First-principles data

Formula; Symmetry; Method; Width of hyperbolic range [eV]; Mean interband ε2 from 800 to 2500 nm
Ca₂Mg₃Pt₂; C2/m; r²SCAN; 0.00; 35